{"compound": "MgAg2GaF7", "space_group": "Imma", "system": "Br substituting for F (next to 1 Ga), 1 in 28", "method": "HSE", "calculated largest energy gap near the Fermi level [eV]": 3.396, "calculated energy gap between occupied and unoccupied states [eV]": 3.396}
{"compound": "chalcopyrite AlCuS2", "space_group": "I-42d, no. 122", "method": "GGA-PBEsol", "calculated largest energy gap near the Fermi level [eV]": 1.762, "calculated energy gap between occupied and unoccupied states [eV]": 1.762, "experiment": "band gap = 3.49 eV (chalcopyrite)"}
{"compound": "orthorhombic Hf2PbCaO6", "space_group": "Imm2, no. 44", "method": "PBEsol0", "calculated largest energy gap near the Fermi level [eV]": 5.157, "calculated energy gap between occupied and unoccupied states [eV]": 5.157}
{"compound": "KCu3Se2", "space_group": "C2/m", "system": "neutral Se vacancy (6-fold site), 36-atom cell", "method": "revPBE0", "calculated largest energy gap near the Fermi level [eV]": 2.150, "calculated energy gap between occupied and unoccupied states [eV]": 2.150}
{"compound": "monoclinic WCu2O5", "space_group": "C2/m, no. 12", "method": "HSE12", "remark": "doubtful", "calculated largest energy gap near the Fermi level [eV]": 3.912}
{"compound": "Ge3Zr2TiO9", "space_group": "P3", "system": "B substituting for Ge (site 2 of 3), 1 in 9", "method": "HSE", "calculated largest energy gap near the Fermi level [eV]": 2.396, "calculated energy gap between occupied and unoccupied states [eV]": 0.271, "net spin magnetic moment per cell [μB]": 1, "maximum local spin moment [μB]": 0.233}
{"compound": "YScIn2N4", "space_group": "I4/mmm", "method": "SCAN+rVV10", "calculated largest energy gap near the Fermi level [eV]": 0.287, "calculated energy gap between occupied and unoccupied states [eV]": 0.287}
{"compound": "MoTaSe3Te", "system": "Ga at the Mo position (Ga_Mo) (next to 3 Se and 3 Te) in a sheet, 1 in 6", "method": "r²SCAN", "calculated largest energy gap near the Fermi level [eV]": 0.330, "calculated energy gap between occupied and unoccupied states [eV]": 0.000}